Computed values

At the OFR2 level, tetragonal Pt8B3C in P422 (in the unit cell of Fe8B3C) shows a calculated energy gap of 0.00 eV.

At the DFT (PBEsol) level, tetragonal europium copper germanide (EuCuGe3) in I4mm shows an average DOS within approximately ±0.2 eV of the Fermi level of 0.439 states/eV per atom, a spin polarization near E_F of 48.92 % and a largest atomic spin magnetic moment of 6.803 Bohr magnetons.